First-principles data

At the TASK level, V_Ga near the interface of Al2SiO5 with the (0001) face of GaN (6.1 Å into the GaN from interface 1, the Ga face, (0001), of GaN against Al2SiO5, at a site bonded to 4 N) (remark: one site in one model; a metastable level in HSE06; a broken-symmetry spin state; the same calculation in HSE06 missed its lab check) shows a (+1/0) charge transition level above the VBM of GaN of 0.04 eV.
At the TASK level, an O-substituted N dangling bond with two Si back-bonds near the Si3N4/polar GaN interfaces (2.5 Å into the amorphous Si3N4 from interface 2, the N face, (000-1), of GaN against Si3N4) (remark: one site in one model; one charge is only metastable; its depth differs with its charge; the same calculation in HSE06 missed its lab check) shows a (0/-1) charge transition level above the VBM of GaN of 3.73 eV and a (0/-2) charge transition level above the VBM of GaN of 3.67 eV.
According to HSE06, O on N's site with added H near the interface of Al2O3 on GaN(0001) (0.9 Å into the GaN from interface 1, the Ga face, (0001), of GaN against Al2O3) (remark: one site in one model; this method missed its lab check) has a (+2/0) charge transition level above the VBM of GaN of 2.61 eV.
According to r²SCAN, a gallium vacancy near the interface of SiO2 with the two polar faces of GaN (1.2 Å into the GaN from interface 2, the N face, (000-1), of GaN against SiO2, at a site bonded to 4 N) (remark: one site in one model; a metastable level in HSE06; the defect moves or rebonds away from this site; includes a wider rearrangement of the stack; not converged with the cell's size; the same calculation in HSE06 missed its lab check) has a (0/-1) charge transition level above the VBM of GaN of 1.69 eV and a (0/-2) charge transition level above the VBM of GaN of 1.52 eV.